Simulation summary

ZnSe–ZnS alloy (42% ZnS) doped with N to 10^20.47 cm⁻³, grown at 1000 °C, anion share 0.22 and a hydrogen partial pressure of 10^0 bar, with a post-growth anneal at 450 °C was studied in VASP (PBEsol with hybrid band edges) (remark: hydrogen from H2 or its compound with the anion, whichever gives it the lower chemical potential; an upper limit), where its log10 of the holes per cm³ equals 0.0000.